Compound & Space group & Theory & Result \\
\hline
silver gallium oxide & Pna2$_1$ & DFT-r2SCAN & E$_f$ -1.3 eV per atom \\
Sc3B5C & P-62m & r2SCAN+rVV10 & E$_f$ -0.9 eV per atom \\
Pb2MgWO6 & C2 & DFT-r2SCAN & calculated direct band gap 3.13 eV \\
CuHgI3 & C2221 & r2SCAN+rVV10 & shear modulus 8 GPa; tensile modulus 22 GPa \\
BaSc$_2$ZrSe$_6$ & R$\bar{3}$ & r2SCAN+rVV10 & calculated electronic band gap 1.3 eV \\
Os$_2$MnAl & Fm$\bar{3}$m & DFT-r2SCAN & cell volume per atom 13 Å³ per atom \\
Ti$_2$AlB$_6$ & P6/mmm & DFT-r2SCAN & theoretical density 4.07 g/cm³; decomposition energy (negative if stable) 41 meV per atom; cohesion energy 6.29 eV per atom; D(E$_F$) 0.16 per eV per atom \\
Mn2ZnAs2 & P-4m2 & r2SCAN+rVV10 & theoretical density 5.46 g/cm³; decomposition energy (negative if stable) 44 meV per atom; cohesion energy 3.27 eV per atom \\